AlHMe2 adsorbed on amorphous SiO2 with 4.1 OH per nm² (coverage 0.69 per nm², reacted: split into AlC2H6 (on O) and H (on Si), 1 Al-H bond opened) was studied in RPBE-D3//r2SCAN+rVV10 (remark: the same calculation in r2SCAN+rVV10 missed its lab check; one small patch, and a learned potential made the glass; counts from the monomer, though the vapour can be largely dimers; the surface is metastable, as it has a lower form; other products may be lower), where its adsorption energy with surface reaction, referenced to the gas-phase molecule (exothermic negative) equals -2.00 eV. The reaction Ru(tmm)(CO)3 → Ru(tmm)(CO)2* + CO (Ru(tmm)(CO)3 = tricarbonyl(trimethylenemethane)ruthenium) at a full inhibitor layer of butanethiol (bound by BuSH + OH* → C4H9S* + H2O; 3.8 per nm²), less one molecule per cell, on amorphous RuO2 film on Ru(0001) bearing 3.8 OH/nm² (model of the native oxide on Ru) (slab cell with a surface area of 1.57 nm²) was studied in r2SCAN+rVV10 (remark: not checked against measurements; its electronic state is in doubt; one patch of a glass that a learned potential made; the reference layer relaxed to a lower form), where its E(adsorbed products) − E(separated reactants) equals 0.45 eV and its E(separated products) − E(separated reactants) equals 1.90 eV. the reaction H2O* → OH* + H* on Si-terminated NiSi2(111) was studied in rev-vdW-DF2, where its transition-state O–H bond length for the bond being broken equals 1.32 Å, its absolute value of the transition-state imaginary frequency, frozen slab equals 1225 1/cm, its q_ads(TS), net Bader charge equals -0.42 e and its zero-point energy contribution to the forward activation barrier equals -0.18 eV. Within HSE06 ΔSCF on r2SCAN+rVV10 geometries, a C atom (in C5H8O2; bonded to H and 2 C) of reacted acetylacetone (enol) (inserted into a surface Si-Si bond) on NH2/H-terminated Si(100)-(2×1) (one of each per dimer, all NH2 on the same side of the dimer row) (adsorbed at a surface density of 0.85 × 10¹⁴ per cm²) (remark: other products may be lower) is found to have a C 1s core-electron binding energy (CEBE) from the adsorbate-free substrate's vacuum level on a scale anchored to one measured line of 288.26 eV. the MoCl2* + H* → MoCl* + HCl* step on the (321) surface of Mo was studied in harmonic transition-state theory on r2SCAN+rVV10//rev-vdW-DF2 (remark: the same calculation in rev-vdW-DF2 missed its lab check on barriers; the barrier may be far too high, as the path may not begin at the reactant's lowest pose; probably too high; only an estimate, as no saddle converged), where its log10 of the site-normalized forward rate constant in s⁻¹ at unit coverages, 200 °C equals -16.7, its log10 of the site-normalized forward rate constant in s⁻¹ at unit coverages, 300 °C equals -11.1, its log10 of the site-normalized forward rate constant in s⁻¹ at unit coverages, 400 °C equals -7.1 and its log10 of the reverse rate constant in s⁻¹ at 300 °C, per site at unit coverages equals 10.5. Pca2₁ HfO2 with 3.12% Cd on cation sites, compensated by vacancies on 1.56% of O sites (no applied stress, random alloy modelled by one Hf31CdO63 SQS, single-domain, axis convention: 1 the longest axis, 3 parallel to P on the fluorite-referenced branch) was studied in DFT-r2SCAN (remark: not checked against measurements), where its e33 equals -1.13 C/m², its e31 equals -1.63 C/m², its e32 equals -1.42 C/m², its e15 equals -0.24 C/m² and its e24 equals 0.57 C/m². Within PBEsol + Boltzmann transport with a constant mean free path, L21 Ru2NbAl (after r2SCAN structural relaxation) (remark: the same calculation in r2SCAN missed its lab check; it has a gap, or nearly one, in some functional, so may be no metal) is found to have an ordinary RH at 295 K (low-field limit, negative if electron-like) of -15.9 ×10⁻¹⁰ m³/C. A N–N defect pair (N_i–N_i) in monoclinic hafnia (charge-state-specific ground-state geometry) was studied in DFT-HSE06 (remark: not checked against measurements), where its Fermi level above EV at which the stable charge state changes between +2 and 0, for a hydrostatic volume change of -1.5% equals 1.899 eV, its Fermi level above EV at which the stable charge state changes between +2 and 0, for a hydrostatic volume change of +1.5% equals 1.978 eV, its defect level E(+2/0) − Ev, (001) biaxial strain of -2% equals 1.902 eV, its defect level E(+2/0) − Ev, (001) biaxial strain of +2% equals 1.973 eV, its defect level E(+2/0) − Ev, uniaxially stressed along [100] to -1% strain equals 1.928 eV and its defect level E(+2/0) − Ev, uniaxially stressed along [100] to +1% strain equals 1.932 eV. Within harmonic transition-state theory on rev-vdW-DF2, the decomposition of CH2CCHC(CH2)O* into CH2CCHCCH2* and O* over Ni/Si-terminated NiSi(010) (lattice constants ordered b < a < c) (remark: this method missed its lab check on barriers) is found to have a log10 kf(200 °C) in s⁻¹ of 3.0, a log10 kf(300 °C) in s⁻¹ of 4.8, a log10 kf(400 °C) in s⁻¹ of 6.0 and a log10 of the reverse rate constant in s⁻¹ at 300 °C, per site at unit coverages of -3.6. Within rev-vdW-DF2//r2SCAN+rVV10, the reaction WF6 → WF5* + F* (dissociative adsorption) on W(110) clean surface (lateral cell area of 1.13 nm²) (remark: r2SCAN+rVV10 missed its lab check on barriers; a barrierless path may exist) is found to have an Ea from the adsorbed state of 0.08 eV, a transition state energy with respect to the isolated reactants of -1.57 eV and a reverse barrier of 1.46 eV. the gas-phase dissociation SnF4(NMe3) → SnF3(NMe3) + F was studied in ωB97M-V//ωB97X-D3(BJ) (remark: not checked against measurements), where its bond dissociation energy D_0 equals 4.79 eV. the gas-phase reaction Si(CH3)3(N(CH3)2) → Si(CH2)(CH3)(N(CH3)2) + CH4 was studied in optB88-vdW//PBE0-D3(BJ) (remark: the same calculation in ωB97M-V missed its lab check on main-group barriers), where its single-step activation enthalpy at 298 K equals 321.9 kJ/mol.